| crystal | space group | system | functional | enthalpy of formation [eV atom⁻¹] | measured |
|---|---|---|---|---|---|
| SrBiFeTiO6 | R3 | - | r2SCAN meta-GGA | -2.44 | - |
| Y17Zr6TiO36 | P1 | - | r2SCAN meta-GGA | -3.66 | - |
| calcium ferrite-type NaRh2O4 | - | - | GGA-PBEsol | -1.08 | - |
| BiMg2O4 | Fd-3m | - | r2SCAN meta-GGA | -2.11 | - |
| Ni5IrIn3PbSn2 | Pmm2 | - | r2SCAN meta-GGA | -0.15 | - |
| Y2FeCrO6 | P21/c | - | r2SCAN+rVV10 | -3.07 | - |
| MgAl2Se4 | R-3m | - | r2SCAN+rVV10 | -1.13 | - |
| BeTiF6 | Fm-3m | no spin | PBE0 | -3.40 | - |
| L12 titanium trialuminide | Pm-3m | - | r2SCAN+rVV10 | -0.41 | TiAl3 (DO22, I4/mmm): formation enthalpy -146.4 kJ/mol (298 K) |
| SrIn2Bi2 | P63/mmc | - | r2SCAN+rVV10 | -0.47 | - |
| TiRh | P4/mmm | - | r2SCAN+rVV10 | -0.79 | TiRh (phase not stated): formation enthalpy -143 kJ/mol (calorimetry at 1400 K, high-temperature mixing calorimetry) |
| Ni3Pd2 | R-3m | - | r2SCAN meta-GGA | 0.07 | - |